Simulation summary

compound	symmetry	system	method	remark	result	expt.
Ti2N2S	Cmc2_1, no. 36	-	DFT (PBEsol)	-	average electron effective mass 0.96 m0	-
Mn2SeTe	Cm, no. 8	(010) plane strained biaxially by -1%	DFT (PBEsol)	-	maximum distance from Te to its first-shell neighbors 2.671 Å; out-of-plane strain ε_⊥ for the (010) orientation 0.988 %	-
ReSSe	P-3m1, no. 164	-	DFT-LDA	-	electronic density of states near the Fermi level (within about 0.2 eV) 0.625 states/eV per atom	-
GeSi3O8	C2/m, no. 12	-	DFT (PBEsol)	-	average electron effective mass 0.44 m0	-
Sn2Cu3Ni3	Pm, no. 6	at 6 gigapascals	DFT (PBE)	-	maximum distance from Ni to its first-shell neighbors 2.824 Å; change in cell volume -3.914 %	-
stannite SnZnCu2S4	-	(100) plane strained biaxially by +2.4%	DFT (PBE)	-	length of lattice vector c 11.22 Å; mass density 4.383 g/cm3; mean NN distance 2.357 Å; d_min(Cu–first shell) 2.330 Å; maximum distance from Cu to its first-shell neighbors 2.335 Å	unstrained SnZnCu2S4 (kesterite, I-42m): a = 5.427, c = 10.848 Å (powder, X-ray diffraction), density 4.54 g/cm³ (powder, measured density, not X-ray, direct density measurement)
H	I4/mmm	-2.4% uniaxial strain along [001]	GW (G₀W₀@LDA)	-	calculated VBM–CBM gap 14.27 eV	H2 (solid, P63/mmc): optical gap 10.9 eV (electronic excitation threshold at zero pressure)
Fe2Cu2Li4O7	C2/c, no. 15	-	PBE+U	-	unit-cell parameter a 10.16 Å; unit-cell parameter b 5.890 Å; length of lattice vector c 9.929 Å; interaxial angle β in the conventional cell 101.0 °	-
Hf2PbSnO6	Amm2, no. 38	+2% biaxial strain in (010), no Poisson relaxation	GLLB-SC	doubtful	harmonic mean of the directional hole effective masses 0.782 m0	-
CaTiPd4P4	C2/m	-	revTPSS	-	electronic density of states near the Fermi level (within about 0.2 eV) 0.448 states/eV per atom	-
face-centered cubic Au	-	-	SCAN	-	electronic density of states near the Fermi level (within about 0.2 eV) 0.274 states/eV per atom; average v_F 13.91 10⁵ m/s; G_H 14.16 GPa; modulus of elasticity (Hill average) 41.32 GPa; second-order elastic constant C11 179.3 GPa; second-order elastic constant C12 162.1 GPa	shear modulus 28.2 GPa (polycrystal), Young's modulus 78.5 GPa (fcc), C11 192.9 GPa (fcc, single crystal, 298 K), C12 157 GPa (fcc)
ferruccite (NaBF4)	-	(001) plane strained biaxially by +1%	DFT (PBE)	-	calculated VBM–CBM gap 7.77 eV	-
chalcopyrite GaCuS2	-	-	PBEsol0	-	calculated VBM–CBM gap 2.73 eV	band gap 2.53 eV
GaLiCs2Cl6	P4/mmm, no. 123	-	SevenNet-l3i5 (machine-learned potential)	-	volume 28.9 Å³/atom	-
W	Im-3m	-	DFT (PBE)	-	electronic density of states near the Fermi level (within about 0.2 eV) 0.449 states/eV per atom; average v_F 7.994 10⁵ m/s; G_H 148.3 GPa; modulus of elasticity (Hill average) 383.2 GPa; second-order elastic constant C11 513.0 GPa; second-order elastic constant C12 202.7 GPa	shear modulus 150 GPa (approximate), Young's modulus 415 GPa (bcc), C11 501 GPa (cubic, single crystal, 293 K), C12 198 GPa (bcc)
ZrSi2O6	C222, no. 21	(010) plane strained biaxially by +1.5%	rigid-ion Morse (force field)	-	total energy per atom referenced to zero strain 2.789 meV/atom; mean in-plane stress σ_∥ (positive = tensile) 1.677 GPa	-
Ta2O5	C2/m, no. 12	-	DFT (r2SCAN)	-	calculated VBM–CBM gap 3.61 eV	Ta2O5 (phase not stated): band gap 3.9 eV
CuRh	P-6m2, no. 187	-	DFT (PBEsol)	-	mass density 10.78 g/cm3; mean NN distance 2.617 Å; unit-cell parameter a 2.637 Å; length of lattice vector c 4.257 Å; mean bond length between the Rh site and its 12 nearest neighbours 2.627 Å	-
GaIn3Se3S	P3m1, no. 156	(0001) plane strained biaxially by +0.5%	PBE0@PBE	-	calculated VBM–CBM gap 1.61 eV	-
Al2NP	P-4m2, no. 115	-	PBE+D3(BJ)	-	θ_D^el 648.6 K	-
Al12Ti	Im-3, no. 204	-	DFT (PBEsol)	-	mass density 2.820 g/cm3; mean NN distance 2.742 Å; unit-cell parameter a 7.593 Å; mean bond length between the Ti site and its 12 nearest neighbours 2.742 Å	-
Al4PAs2Sb	Pm, no. 6	uniaxially strained by +2.4% along [001]	DFT-LDA	-	total energy per atom referenced to zero strain 4.340 meV/atom; longitudinal stress in uniaxial tension (+) or compression (−) 2.485 GPa	-
Mg2SiO4	I4/mmm, no. 139	at 10 gigapascals	GW (G₀W₀@PBE)	-	calculated minimum direct energy gap 7.013 eV	Mg2SiO4 (forsterite, Pnma) at ambient pressure: band gap 8.7 eV (300 K, normal-incidence specular reflectance)
SrNa2SiS4	I-42m, no. 121	-	DFT (PBEsol)	-	volume 23.0 Å³/atom	-